Computed values

According to PBEsol ΔSCF on r2SCAN+rVV10 geometries, a surface O atom (bonded to Si, and to Sb of the adsorbate; 0.3 Å below the adsorbate-free surface's top heavy atom) beside the adsorbed product of the step O-SbCl2* + H2S → O-SbCl(SH)* + HCl (earlier: SbCl3 binds at O-H and loses Cl as HCl) on α-cristobalite SiO2(101) with 4.9 Q³ silanols/nm² (adsorbate coverage of 0.61 per nm²) (remark: its lab check passed, but had no case like this; the product may have lower forms; less sure, as electrons probably drifted into a level that the hole pulls down) has an EB(O 1s) (adsorbate-free surface E_vac = 0, calibrated to one experimental line) of 537.06 eV and a ΔEB(O 1s) relative to the substrate line of -0.88 eV.